crystal  symmetry  system  method  remark  result
rutile-type PdF2  -  (001) surface plane, 5.2 Å film  SevenNet-l3i5 (machine-learned potential)  -  surface energy σ 0.52 J m⁻²
Ta4Mn  I4/m  (110) surface plane, 5.1 Å film  r²SCAN  -  mean nearest-neighbour (NN) spacing 2.604 Å; vertical distance between the film's topmost and bottommost nuclei 3.516 Å; shortest interatomic distance d_min 2.499 Å
B7N4P3  Cm  two-dimensional (2D) nanosheet, 2 layers  r²SCAN  -  theoretical bandgap 1.05 eV
Mg2Ge3O8  C2/m  -  r²SCAN  -  orientationally averaged effective hole mass (harmonic average) 2.686 m0
TiWSi  Pnma  -  HSE  -  DOS within ~0.4 eV of E_F 0.344 states/eV per atom
In4GaN5  Imm2  (100) surface, 3.4 Å film  GGA-PBEsol  -  ionisation energy 5.42 eV
ZrRh8Sb2  Immm  (001) surface, 6.1 Å film  SG4  -  DOS within ~0.2 eV of E_F 1.357 states/eV per atom
Ti5Si  Cmmm  (100) surface, 9.8 Å film  r²SCAN  -  DOS within ~0.2 eV of E_F 1.245 states/eV per atom
La2RhNi3Si4  P-4m2  neutral O interstitial, 30-atom cell, from the pure elements  r²SCAN  -  energy of formation -3.17 eV
ScNbPt2Sn2  Pmn21  -  GGA-PBEsol  -  lowest zone-center optical phonon frequency (negative if imaginary) 74.51 cm⁻¹
Li4ZnN2  R-3m  -  HSE  -  formation enthalpy -0.41 eV atom⁻¹
Pd3Cu2In  Cmmm  -  GGA-PBEsol  -  volume 14.3 Å³/atom
TiRh3In2  P4/mmm  -  MACE-MPA-0 (machine-learned potential)  -  stiffness matrix element C44 63.09 GPa; Poisson's ratio from the Hill-averaged bulk and shear moduli 0.374; aggregate compressional wave velocity V_P 4.297 km/s; transverse sound velocity v_t of the polycrystalline aggregate 1.930 km/s; elastic Debye temperature θ_D 255.3 K
AuAgIn  I4mm  (110) surface plane, 4.5 Å film  HISS  -  theoretical bandgap 0.00 eV
Au3Ag  P63/mmc  (0001) surface plane, 7.2 Å film  MS0  -  surface energy σ 0.81 J m⁻²
YScO3  R-3  neutral fluorine interstitial (F(i)), 40-atom cell  LDA  -  net spin magnetic moment per cell 1 Bohr magnetons; largest local magnetic moment (spin contribution) 0.629 Bohr magnetons
NbCo2Cu  Fm-3m  neutral cobalt-on-niobium antisite defect (CoNb), 32-atom cell  r2SCAN+rVV10  doubtful  DOS within ~0.4 eV of E_F 0.689 states/eV per atom; DOS spin polarization near E_F -7.47 %; net spin magnetic moment per cell 2.998 Bohr magnetons; largest local magnetic moment (spin contribution) 2.161 Bohr magnetons
V5Mn6Ge  Cmmm  (010) surface plane, 12.0 Å film  GGA-PBEsol  doubtful  DOS within ~0.2 eV of E_F 0.830 states/eV per atom; DOS spin polarization near E_F -12.85 %; largest local magnetic moment (spin contribution) 1.446 Bohr magnetons
SrPdTe  I41md  (110) surface plane, 14.1 Å film  GGA-PBEsol  -  electron affinity 3.33 eV
Ti2Ru3Ni2Al3  P4mm  neutral Ti vacancy (next to 1 Al, 8 Ru and 5 Ti), 40-atom cell  HSEsol  -  DOS within ~0.4 eV of E_F 0.291 states/eV per atom
Sc2ZnGa  P4/mmm  silicon at the gallium position (SiGa), 1 in 8  r2SCAN+SOC  -  DOS within ~0.4 eV of E_F 0.564 states/eV per atom
Sc3As2S  P-3m1  (10-10) surface plane, 16.3 Å film  HSE  -  theoretical bandgap 0.00 eV
TiCu6Al6  C2/m  neutral Cu-on-Al antisite (site 1 of 3), 26-atom cell  GGA-PBEsol  -  DOS within ~0.4 eV of E_F 0.363 states/eV per atom
RbLi2InCl6  R-3  (11-20) surface, 9.6 Å film  HSE  -  surface energy σ 0.16 J m⁻²
Pt2NiCu5  Pmmm  neutral missing copper atom (VCu) (site 3 of 4), 32-atom cell, from the pure elements  HSE  doubtful: it includes the strain energy of another functional's geometry  energy of formation 1.31 eV
CsRbMgMnF6  Pmmm  -  PBEsol+SOC  doubtful: it includes the strain energy of another functional's geometry  alloy formation enthalpy from the P4/mmm parent compounds Rb2MgMnF6 and Cs2MgMnF6 1.181 meV atom⁻¹
Au3GaSn  P21/m  (100) surface plane, 10.9 Å film  r²SCAN  -  theoretical bandgap 0.00 eV
YCoSn  Pnma  platinum at the cobalt position (PtCo), 1 in 8  r²SCAN  -  DOS within ~0.4 eV of E_F 0.551 states/eV per atom; DOS spin polarization near E_F -32.61 %; net spin magnetic moment per cell 9.994 Bohr magnetons; largest local magnetic moment (spin contribution) 1.739 Bohr magnetons
BaIrGa2  R-3m  (11-20) surface plane, 12.8 Å film  LDA  doubtful: it includes the strain energy of another functional's geometry  surface energy σ 1.26 J m⁻²
Zr2V2Cu3AgGa8  Fmm2  -  HSE  doubtful: the cells may be in different spin or electronic states, so their differences needn't come from the stated change  DOS within ~0.4 eV of E_F 0.410 states/eV per atom; alloy formation enthalpy from the P4mm parent compounds ZrVCu2Ga4 and ZrVAg2Ga4 34.57 meV atom⁻¹
SiSb4Te7  P-3m1  -  HSE  -  theoretical maximum bandgap in the neighbourhood of the Fermi energy 0.542 eV; theoretical energy gap between occupied and unoccupied states 0.542 eV
InGaS2Se  Cm  (010) surface plane, 5.7 Å film  HSE  -  ionisation energy 6.60 eV